According to PW91, LiScTe₂ [R3̄m, #166] has a calculated electronic band gap of 0.39 eV.